DFT results

r2SCAN+rVV10 run on O-deficient antipolar orthorhombic (Pbca) Hf0.5Zr0.5O2 with 1.56% of the O sites vacant, uncompensated, coherent with the (111) plane of the polar phase at +2% biaxial strain, in its own most stable orientation, one SQS supercell (Hf16Zr16O63) finished: mean net Bader charge of Hf = 2.73 e, mean net Bader charge of Zr = 2.62 e, mean net Bader charge of O = -1.36 e